- zinc-blende MnN (F-43m): PBEsol+DMFT largest local d moment surviving at long times in the paramagnet 1.372 μ_B, largest instantaneous d-shell moment m$_{inst}$ 2.362 μ_B, quasiparticle mass enhancement factor m*/m$_b$ 3.025
- Ta$_2$TiW$_3$ intermetallic (Cmmm): r2SCAN room-temperature resistivity 16 micro-ohm cm
- Pb$_7$S$_5$SeTe (R3m): LDA atomic volume 26 Å3/atom
- TaWMo2 (Cmmm): optPBE-vdW atomic volume 17 Å3/atom